First-principles data

transition-state theory on r2SCAN+rVV10 (no better than guessing on published processes) run on pristine Cu(111) compared to a-HfO2 with a surface OH density of 6.7 per nm², initial uptake of methoxo(methyl)bis(methylcyclopentadienyl)hafnium after the inhibitor butylphosphonic acid (100 Pa; a layer with a one-molecule gap in each cell wherever it stays), precursor at 10 Pa (remark: this method missed its lab check on sticking probabilities; first steps on ideal surfaces, not a film's selectivity; one patch of a glass that a learned potential made; this approach missed its lab check on selectivity; uptake on Cu(111) may be too low; uptake on HfO2 is rough) finished: log10 of the ratio of the uptake rate on Cu(111) to that on HfO2 at 150 °C = -21.1, log10 of the ratio of the uptake rate on Cu(111) to that on HfO2 at 250 °C = -17.4, log10 of the ratio of the uptake rate on Cu(111) to that on HfO2 at 350 °C = -14.9